DFT results

## low-density non-crystalline InGaZnO4 (mass density 5.53 g/cm³), Zn atom (bonded to 3 O; to 4 O without the defect; 3.14 Å from the defect) at an O vacancy (charge +2; the missing O was bonded to 2 In and 1 Ga; nearest metals In at 2.4 Å, In at 2.5 Å, Ga at 2.9 Å, Ga at 3.0 Å and Zn at 3.1 Å)
LAK on r2SCAN geometries results
remark: such values missed their lab check; a learned potential made the glass
⁶⁷Zn C_Q: 52.2 MHz